DFT results

| Compound | Space group | Case | Theory | Result |
|---|---|---|---|---|
| Ti2Pt2GeSi | R3m | +0.8% biaxial strain in the (0001) plane | PBE | lattice parameter a 4.235 angstrom; lattice parameter c 20.48 angstrom; theoretical density 9.183 g/cm3; mean distance to the closest neighbouring atom 2.553 angstrom; smallest first-neighbour distance of silicon 2.532 angstrom; maximum first-shell bond length around silicon 2.574 angstrom |
| La2MoN2O2 | P-6m2 | - | PBEsol | lattice parameter a 3.484 angstrom; lattice parameter c 9.871 angstrom; theoretical density 6.943 g/cm3; mean distance to the closest neighbouring atom 2.210 angstrom; smallest first-neighbour distance of lanthanum 2.363 angstrom; maximum first-shell bond length around lanthanum 2.586 angstrom |
| Cd6S2Se3Te | P31m | +2.4% uniaxial strain along [0001] | PBEsol | lattice parameter a 7.377 angstrom; lattice parameter c 7.171 angstrom; theoretical density 5.420 g/cm3; mean distance to the closest neighbouring atom 2.597 angstrom; smallest first-neighbour distance of selenium 2.637 angstrom; maximum first-shell bond length around selenium 2.661 angstrom |
| AgCu2Sn | Pm | -0.8% uniaxial strain along [010] | LDA | lattice parameter a 4.803 angstrom; b 4.288 angstrom; lattice parameter c 5.762 angstrom; theoretical density 9.901 g/cm3; mean distance to the closest neighbouring atom 2.626 angstrom; smallest first-neighbour distance of copper 2.558 angstrom |